formula & space group & system & functional & result \\
\hline
LaPd$_{4}$Al & Cmmm & - & BEEF-vdW & density of states within about 0.4 eV of the Fermi level 0.367 states/eV per atom \\
rorisite (CaFCl) & P4/nmm & Se substituting for Cl, under +1.2% of biaxial strain in the (001) plane, 1 in 8 & GW (G0W0 from r2SCAN) & theoretical widest gap near the Fermi level 4.438 eV; theoretical gap between filled and empty levels 2.860 eV \\
Cu2SiSe3 & Imm2 & neutral Ar interstitial, 30-atom cell, from the pure elements & DFT (PBEsol) & formation energy 3.8 eV \\
Mg$_{2}$YAs$_{2}$ & P$\bar{3}$m1 & - & DFT (PBEsol) & lowest optical phonon at the zone centre (negative if imaginary) 126.8 cm⁻¹ \\